{"formula": "α-alumina", "sg": "R-3c", "case": "substitutional N impurity at the O site adjacent to a substitutional Ge impurity at the Al site, lowest-energy configuration for each charge state", "xc": "DD-r2SCAN", "remark": "the pair may not be bound; its two charges lie on unlike sites or axes; not checked against measurements", "trap level E_t − E_v (0/-2) [eV]": 7.85, "pressure dependence of the (0/-2) level above E_V, d(E_T − E_V)/dP [meV/GPa]": 40, "∂(E_CBM − ε(0/-2))/∂P [meV/GPa]": 10}
{"formula": "(111) surface of β-PbF2", "case": "reaction Pb* + 2 F* + 2 C2H6(g) → Pb vacancy + Pb(C2H5)2(g) + 2 HF(g) at a top Pb atom (originally bonded to 7 F), cell area 1.35 nm²", "xc": "HSE06-D3(BJ)//r2SCAN+rVV10", "remark": "r2SCAN+rVV10 missed its lab check on which materials etch; may include a rearrangement of the surface; the vacancy's form may be peculiar to r2SCAN+rVV10", "ΔE_rxn per atom removed (overall reaction) [eV]": 6.10}
{"formula": "antiferrodistortive strontium titanate", "case": "substitutional vanadium impurity at the Ti site, N↑ − N↓ equivalent to 1 μB at q = 0 and 2 μB at q = -1", "xc": "hybrid DFT (HSE06)", "remark": "the carrier changes its orbital on the way; depends on the cell's size; may include a distortion of the host itself; from an extrapolated curve; such barriers missed their lab check, and real ones can be far lower", "classical barrier to hole trapping by the defect in charge state -1, from configuration-coordinate curves [eV]": 0.62}
{"formula": "baddeleyite-type hafnium oxide", "case": "substitutional Zr impurity at the Hf site adjacent to a substitutional F impurity at the O site, charge 0, spin 1/2, on the O site with 3 Hf at a mean 2.08 Å, about C1 symmetry, nucleus: O with 3 Hf at 2.12 to 2.25 Å and 1 Zr at 2.24 Å, 2.24 Å from the atom with the most spin", "xc": "PBEsol on HSE06 geometries", "¹⁷O Fermi contact term [MHz]": 1.90, "electron–nuclear dipolar coupling constant T for ¹⁷O (A∥ = A_iso + 2T) [MHz]": -5.55, "C_Q(¹⁷O) [MHz]": -0.58, "Voronoi spin population of the atom [electrons]": 0.067}
{"formula": "bare (100)-oriented copper surface", "case": "Si atom (in Cl5Si2; bonded to 2 Cl and Si, and to 2 Cu of the surface) of reacted Si2Cl6 (split into Cl5Si2 (on Cu) and Cl (on Cu)), 0.99 nm⁻² coverage", "xc": "RPBE ΔSCF on r2SCAN+rVV10 geometries", "remark": "its lab check passed, but had no case like this; other products may be lower", "binding energy of the Si 2p3/2 photoemission line (zero at the Fermi level, calibrated using one measured line) [eV]": 100.95}
{"formula": "surface-hydroxylated bixbyite-structured In2O3(111) bearing 3.4 bridge-bonded OH per nm²", "case": "O atom (in HO2; bonded to H and O, and to In of the surface) of the adsorbed product of the step OH* + H2O2 → OOH* + H2O, 0.56 nm⁻² coverage", "xc": "r2SCAN ΔSCF on r2SCAN+rVV10 geometries", "remark": "the product may have lower forms", "O 1s BE shift from the substrate line (initial-state part only) [eV]": 3.11}
{"formula": "ruthenium", "sg": "P63/mmc", "case": "Co solute atom at the (0001) surface, (01-19) vicinal surface, no reconstruction, A/B step alternation, avg. terrace width 10.5 Å, B step (close-packed edge, triangular microfacet), 1 Co per 8.1 Å of step length", "xc": "DFT-PBEsol", "remark": "the same calculation in r2SCAN+rVV10 missed its lab check", "energy gain on moving from the preferred terrace site to the preferred step site (positive if more stable at the step) [eV]": 0.16, "ΔE_step per unit step length (Co, terrace → step) [meV/Å]": -19, "dilute-limit Boltzmann estimate of log10(best step site occupancy/best terrace site occupancy) at 25 °C": 2.6, "dilute-limit Boltzmann estimate of log10(best step site occupancy/best terrace site occupancy) at 200 °C": 1.7, "dilute-limit Boltzmann estimate of log10(best step site occupancy/best terrace site occupancy) at 400 °C": 1.2}
{"formula": "T-phase (P42/nmc) Hf0.5Zr0.5O2 (110) film with 6 layers of metal ions and vacuum on both sides", "case": "1 peroxo-type O adatom(s) per 26 Å² surface cell on each side, layer-by-layer Hf/Zr ordering, indices of the 3.6 × 3.6 × 5.2 Å bulk cell", "xc": "r2SCAN+rVV10", "remark": "not checked against measurements; the bare film is only metastable; it may have no barrier to the lower form; only metastable", "adsorption energy per O atom as peroxide, relative to the bare film and O2 (negative if favorable) [eV]": -0.253, "ionization potential change ΔI compared with the bare slab (bulk valence band top to vacuum level, both faces averaged) [eV]": -0.21}
{"formula": "CH3N(CH3)CH2CHNCH3 on Al-terminated NiAl(100)", "xc": "rev-vdW-DF2", "ΔE_ZPE,ads [eV]": 0.08, "net charge of the adsorbed species by Bader analysis [e]": -1.72, "ΔWF on adsorption, 1.0 nm² per adsorbate [eV]": -1.20, "maximum harmonic vibrational wavenumber of the adsorbate [cm^-1]": 3033}
{"formula": "Fe_6 supported on non-terminated Si(100) with a p(2×2) buckled-dimer structure", "case": "lowest-lying isomer found, unreacted with the support", "xc": "r2SCAN+rVV10", "remark": "this method missed its lab check; an atom lies within the surface; the lowest form lies wholly beneath the top layer; the intact adatom is only metastable; a larger cell may hold a lower, longer shape; its magnetic state differs between methods; the flat form isn't level", "per-atom dissociation energy of the supported cluster into isolated adatoms [eV]": 0.45}
{"formula": "GaAs(110) surface without adsorbates", "case": "reaction Bi(CH3)3(g) → Bi(CH3)2* + CH3* (dissociative adsorption; Bi(CH3)2 goes to the As atom and CH3 to the Ga atom) at two bonded surface atoms (bare Ga and bare As), surface supercell of 1.35 nm²", "xc": "HSE06-D3(BJ)//r2SCAN+rVV10", "remark": "not checked against measurements", "adsorption energy of the reactant before it reacts (negative values mean binding) [eV]": -1.18, "reaction energy relative to the separated reactants [eV]": -1.96}
{"formula": "ferroelectric strontium bismuth tantalate", "case": "substitutional Li impurity at the Sr site, atoms exchanged with reservoirs of the pure elements", "xc": "hybrid DFT (HSE06)", "remark": "not checked against measurements", "formation energy at the VBM for charge state -1 [eV]": 5.58}
{"formula": "AlH(CH3)2_ad → AlH(CH3)_ad + CH3_ad on Br-precovered Al3Ta(110) (Al-term., 7.2 Br_ad/nm²)", "case": "A = 1.4 nm²", "xc": "harmonic transition-state theory on RPBE//rev-vdW-DF2", "remark": "the layer has a lower arrangement that the search missed; the surface itself rearranges; counts from the reactant's rearranged layer; the top may be too high, as its layer is in a higher form than the reactant's; may include a further rebuilding of the surface; any barrier to entering the layer is left out", "log10(reaction probability per collision from the gas) at 300 °C, site blocking by the layer ignored": -12.7}
{"formula": "a-In–Ga–Zn–O with cation ratio In:Ga:Zn = 1:3:6", "case": "Ga atom (bonded to 4 O; 2.44 Å from the defect) at interstitial H (charge -1; as H on metal; nearest metals Zn at 1.7 Å, Ga at 1.9 Å, Zn at 2.1 Å, Ga at 2.4 Å and Zn at 2.9 Å)", "xc": "LAK on r2SCAN geometries", "remark": "such values missed their lab check; a learned potential made the glass; usually not the lowest form at this charge", "gallium-71 quadrupolar coupling C_Q [MHz]": 14.8}
{"formula": "gaseous La(OEt)3", "case": "name: triethoxolanthanum", "xc": "ωB97X-D3(BJ)", "zero-point vibrational energy [eV]": 5.681}
{"formula": "originally adsorbate-free amorphous InGaZnO4 following an uptake of 3.4 HF per nm²", "case": "cell area 1.16 nm²", "xc": "r2SCAN+rVV10", "remark": "a rebuilt layer, which a real surface needn't reach; one patch of a glass that a learned potential made", "mean net atomic charge (Bader) before modification, surface Zn that gains 1 added F neighbours [e]": 1.28, "mean net atomic charge (Bader) after modification, surface Zn with 1 added F neighbors [e]": 1.37, "initial mean bond distance to back-bonded O neighbours, intact bonds, for surface Zn that takes up 1 added F [Å]": 1.912, "mean interatomic distance along intact Zn–O back bonds in the modified surface, for surface Zn binding 1 added F [Å]": 1.945}
{"formula": "As vacancy near the interface of pseudomorphic In0.5Ga0.5P on GaAs(001)", "case": "4.9 Å deep in GaAs, measured from interface 1, 4-fold coordinated by Ga", "xc": "DFT (r2SCAN)", "remark": "one site in one model; a metastable level in HSE06; the defect moves or rebonds away from this site; not converged with the cell's size; the same calculation in HSE06 missed its lab check", "E_t − E_v (-1/-2), GaAs [eV]": 0.75, "E_t − E_v (-2/-3), GaAs [eV]": 0.51}
{"formula": "bilayer of BiTeBr (Br-Bi-Te from the bottom) on BiTeBr (Te-Bi-Br from the bottom) in AbC AcB stacking", "case": "stacking written from the bottom layer up, anion sites capitalized", "xc": "DFT (LDA)", "remark": "not checked against measurements", "valence band maximum with respect to the top-surface vacuum level [eV]": -5.820, "conduction band edge E_c relative to the vacuum level on the upper side [eV]": -4.370}
{"formula": "a free-standing (01-12) film of 8 cation layers cut from α (corundum, R-3c) Al2O3", "case": "indexed on a 4.8 × 4.8 × 13.0 Å cell, 2×2 cell, bare, doped with 2 Mg for Al and 1 O vacancy per 97 Å² cell, dopants in the second cation layer", "xc": "PBEsol on r2SCAN+rVV10 geometries", "remark": "the same calculation in r2SCAN+rVV10 missed its lab check; includes a move of the O vacancy to the surface", "segregation energy from the film center, negative if favorable [eV per Mg]": -0.865}
{"formula": "the aqueous oxidation of the Si-Si bond of Si(SiH3)(OH)2-SiH3 (a cluster model of silicon) by ClO⁻", "case": "3 further explicit waters, etchant at 1 mol/L, one-step oxidation", "xc": "DLPNO-CCSD(T)/CBS//B3LYP-D4 plus ωB97M-V/SMD solvation", "remark": "this method missed its lab check; the change with temperature is unreliable; only the oxidant's O transfer was searched, and its Cl transfer may be much faster", "common logarithm of the transition-state theory (TST) rate per bond per second in 1 molar etchant at 80 °C": 4.6}
{"formula": "NbC", "sg": "Fm-3m", "case": "N trapped at a vacancy of Nb, N next to 5 Nb, host C displaced off the lattice sites, including the vacancy's formation, N taken from N2 gas, removed Nb referred to the pure element", "xc": "r2SCAN+rVV10 on rescaled r2SCAN geometries", "remark": "not checked against measurements; the defect's cell may have distorted, which slightly raises its energy", "solution energy without ZPE correction [eV]": 4.52, "solution energy including r2SCAN zero-point energy [eV]": 4.53}
{"formula": "zirconium disilicide", "sg": "Cmcm", "case": "Mg solute, chemical potentials bounded by the elemental phases or spontaneous vacancy formation, competing compounds not considered", "xc": "PBEsol on r2SCAN geometries", "remark": "the same calculation in r2SCAN missed its lab check", "equilibrium activation energy for diffusion by the Si vacancy mechanism, relative to its most stable site (Zr-rich limit) [eV]": 1.24, "Q (V_Si mechanism, equilibrium, Si-rich, from the most stable site) [eV]": 2.51}
{"formula": "wurtzite Zn0.67Mg0.33O with Si on 2.08% of the cation sites and compensating vacancies on 2.08% of the cation sites", "case": "stress-free, one quasi-random Zn30Mg16SiO48 cell, single domain", "xc": "r2SCAN+rVV10", "clamped-ion piezoelectric constant e33 [C/m2]": -0.47, "ion-relaxation contribution to e33 [C/m2]": 1.94, "clamped-ion elastic stiffness constant c33 [GPa]": 294}
{"formula": "the gas-phase ligand exchange TaHCl4 + AlH3 → TaH2Cl3 + AlH2Cl", "xc": "collision-limit rate theory on CCSD(T)//ωB97X-D3(BJ)", "remark": "not checked against measurements; no saddle was found, and the real rate may be far lower; one step's saddle wasn't found in DFT; the pair may be trapped as a complex", "log10 of an upper limit on the rate constant (cm³ molecule⁻¹ s⁻¹) at 100 °C in the high-pressure limit": -9.4, "log10 of an upper limit on the rate constant (cm³ molecule⁻¹ s⁻¹) at 200 °C in the high-pressure limit": -9.3, "log10 of an upper limit on the rate constant (cm³ molecule⁻¹ s⁻¹) at 300 °C in the high-pressure limit": -9.3, "log10 of an upper limit on the rate constant (cm³ molecule⁻¹ s⁻¹) at 400 °C in the high-pressure limit": -9.3}